Calculated properties

heavily Cd-doped 4H-SiC (P6_3mc) with 2.78% substitution on the Si sublattice (1.3×10²¹ cm⁻³) (periodic array of neutral dopants, site beside 4 C (hexagonal), at the undoped r2SCAN lattice, a competing form, moved to the site beside 4 C (quasi-cubic), site symmetry 3m) was studied in r²SCAN (remark: not checked against measurements), where its ΔE relative to the most stable form with 3m site symmetry equals 0.02 eV, its mean nearest-neighbour distance of cadmium equals 2.157 angstrom, its shortest Cd nearest-neighbor distance equals 2.153 angstrom, its d_max(Cd–NN) equals 2.158 angstrom, its Cd off-center displacement equals 0.02 angstrom and its total spin moment per impurity equals 1.99 μ_B.